## Sc₆PAs₅ in C2/m, #12, substitutional Se impurity at the As site (site 3 of 3), 1 out of 20
r²SCAN+SOC results
near-Fermi-level density of states (DOS, window half-width ≈ 0.4 eV): 0.127 states/eV per atom

## Zr5Si4 in P63/mcm
r²SCAN+SOC results
near-Fermi-level density of states (DOS, window half-width ≈ 0.4 eV): 0.481 states/eV per atom

## Fe₆Co₆NiPd in Amm2, #38
BEEF-vdW results
near-Fermi-level density of states (DOS, window half-width ≈ 0.4 eV): 0.872 states/eV per atom
spin polarization P close to the Fermi level: -61.21 %
largest single-site spin moment (m_max): 2.762 μB

## TaCoTe₂ in P2₁/c, #14, substitutional Se impurity at the Te site (5-fold site), 1 out of 16
HSE06+D3(BJ) results
near-Fermi-level density of states (DOS, window half-width ≈ 0.4 eV): 0.191 states/eV per atom

## Sr₂Rh₂Ga₃ in C2/m, #12, substitutional Pd impurity at the Rh site, 1 out of 8
DFT-HSE06 results
remark: doubtful: the cells may differ in a second way, such as a distortion that only some of them made, so their differences needn't come from the stated change
near-Fermi-level density of states (DOS, window half-width ≈ 0.4 eV): 0.321 states/eV per atom

## CrB-type yttrium monosilicide, substitutional Zr impurity at the Y site, 1 out of 16
r²SCAN+SOC results
near-Fermi-level density of states (DOS, window half-width ≈ 0.4 eV): 0.484 states/eV per atom

## La₃Ru₂ in R3̄c, #167, neutral Ar interstitial defect, supercell of 30 atoms
DFT-PBEsol results
near-Fermi-level density of states (DOS, window half-width ≈ 0.4 eV): 0.649 states/eV per atom

## NiB in Cmcm, P substituting for B, 1 in 12
r²SCAN+rVV10 results
near-Fermi-level density of states (DOS, window half-width ≈ 0.4 eV): 0.347 states/eV per atom

## Mn₅Al₈ in R3m, #160
DFT-r2SCAN results
near-Fermi-level density of states (DOS, window half-width ≈ 0.4 eV): 0.476 states/eV per atom
spin polarization P close to the Fermi level: -23.53 %
largest single-site spin moment (m_max): 3.388 μB

## Mg₂VO₄ in Fd3̄m, #227, substitutional As impurity at the O site, 1 out of 16
DFT-PBEsol results
near-Fermi-level density of states (DOS, window half-width ≈ 0.4 eV): 0.291 states/eV per atom
spin polarization P close to the Fermi level: 96.69 %
total spin moment per cell: 3 μB
largest single-site spin moment (m_max): 0.976 μB

## bcc wolfram, substitutional La, 12.5% La substitution
DFT-r2SCAN results
near-Fermi-level density of states (DOS, window half-width ≈ 0.4 eV): 0.571 states/eV per atom

## ZrCo2Al in Fm-3m, Sc substituting for Zr, 1 in 8
v2-sregTM results
near-Fermi-level density of states (DOS, window half-width ≈ 0.4 eV): 0.416 states/eV per atom
spin polarization P close to the Fermi level: 79.45 %
total spin moment per cell: 7 μB
largest single-site spin moment (m_max): 0.615 μB